Task: estimate the r²SCAN result for Pr₂RhPt₃ (P6₃/mmc) (remark: 4f moments left out).
Answer: magnetic moment per atom 0.00 μ_B/atom

Task: estimate the r²SCAN result for Ti₄Mn₂AlC₅ (P6₃/mmc).
Answer: theoretical density 5.07 g/cm³, energy relative to the most stable decomposition products 2 meV per atom, cohesive energy Ec 6.29 eV per atom and density of states at the Fermi energy 0.23 per eV per atom

Task: estimate the r²SCAN result for Sr₂WO₄S (P2/c).
Answer: magnetic moment per atom 0.00 μ_B/atom

Task: estimate the r²SCAN result for BaYO(BO₃) (Pnma).
Answer: theoretical direct band gap 4.37 eV